strontium titanium nitride (SrTiN$_{2}$), (100)-oriented slab, about 10 Å thick, with Zr for the outermost Ti by HISS+SOC => CBM depth below vacuum 1.14 eV
InGaSTe in R3m, ultrathin sheet, 2 layers by rVV10 (remark: doubtful) => E$_{vac}$ − E$_{VBM}$ 6.10 eV
In$_{3}$Al$_{3}$As$_{4}$Sb$_{2}$ in Cm, Sb$_\text{In}^{0}$ center (next to 3 As and 1 Sb), 36-atom cell, from the pure elements by revTPSS (remark: doubtful: it includes the strain energy of another functional's geometry) => formation energy 1.48 eV
Ir-Ni compound IrNi$_{8}$ in I4/mmm, Ir$_\text{Ni}^{0}$ center (next to 1 Ir and 11 Ni), 27-atom cell, Ni-rich by r²SCAN => formation energy 0.01 eV
Rh-Pt-Ni-Al compound RhPtNiAl$_{3}$ in P4mm by GGA-PBEsol => DOS near E$_{F}$ (about ±0.4 eV) 0.384 states/eV per atom
Sc-Co-In compound Sc$_{2}$Co$_{3}$In in P6$_{3}$/mmc by GGA-PBEsol => elastic modulus C$_{13}$ 95.12 GPa, elastic modulus C$_{33}$ 154.2 GPa, elastic modulus C$_{44}$ 21.42 GPa, maximum zone-centre vibrational frequency of the computational cell 304.4 cm^-1, largest local spin magnetic moment μ$_{spin}$ 0.835 μ_B, polycrystalline Poisson's ratio ν (Hill average) 0.370
lithium strontium niobium oxide (Li$_{3}$SrNb$_{4}$O$_{12}$) in Im$\bar{3}$ by GGA-PBEsol => DOS near E$_{F}$ (about ±0.4 eV) 0.144 states/eV per atom
SrPt2CuSi2, (10-10) film, about 11 Å thick (on the ordered crystal's own axes) by LDA (remark: doubtful) => DOS near E$_{F}$ (about ±0.2 eV) 0.364 states/eV per atom